Calculated properties

rhombohedral YOF (R-3m), Er on Y's site by DFT (r2SCAN) (remark: may be far off, from a poor partition) -> Bader charge of the Er atom in charge state 0 2.26 e, Bader charge of the Er atom in charge state -1 2.21 e, Bader charge of the Er atom in charge state -2 2.13 e